ordered In0.5Ga0.5Sb (1 0 0) surface in #31, d_slab = 6.7 Å; PBEsol; theoretical band gap 0.26 eV; vs expt.: bulk In0.5Ga0.5Sb (alloy, F-43m): band gap 0.34 eV